HSE06 on r2SCAN geometries predicts that the antiphase boundary on (112) in GaSb (space group F-43m) (mean of two inequivalent boundaries) (remark: not checked against measurements; the two boundaries charge each other, so it depends on their spacing) has a planar fault energy of 326 mJ/m².
LDA on r2SCAN geometries predicts that the CTB on (111) in indium monophosphide (space group F-43m) (rotation-type twin, normal tensile strain ε_⊥ = 3%, enthalpy at the fixed stress of that strain) (remark: not checked against measurements) has a planar fault energy of 8.4 mJ/m².
r2SCAN meta-GGA predicts that the (0001) ESF in cadmium(II) selenide (space group P63mc) (remark: not checked against measurements) has a planar fault energy of 1.9 mJ/m² and an unrelaxed fault energy of 2.0 mJ/m².
r2SCAN meta-GGA predicts that the anti-phase boundary on the (112) plane in indium monoarsenide (space group F-43m) (with a lateral rigid-body shift off the ideal structure, averaged over both inequivalent boundaries) (remark: not checked against measurements; the two boundaries charge each other, so it depends on their spacing) has a planar fault energy of 611 mJ/m².